Ta at the Mo(110)/α-Al$_{2}$O$_{3}$(0001) coincidence interface with Al-terminated α-Al$_{2}$O$_{3}$, most stable solute position, Γ = 1/0.77 atoms/nm², 11:4 interface supercell, twisted by 7.1°, Al$_{2}$O$_{3}$ lattice strained 2.4% and -3.9% / r²SCAN (remark: an idealized interface, with no sites tried inside the Al2O3) / shortest Ta-O distance from the solute 1.96 Å / shortest Ta-Mo distance from the solute 2.70 Å / Bader charge of the Ta solute 1.60 e / Voronoi volume of the Ta solute 13.5 Å³